{"formula": "orthorhombic C2N2O", "sg": "Cmce", "xc": "PBEsol0", "computed band gap [eV]": 7.28}
{"formula": "BaInVF6", "sg": "P3m1", "case": "spins parallel", "xc": "GGA-PBEsol", "largest spin moment on one atom [μB]": 1.473}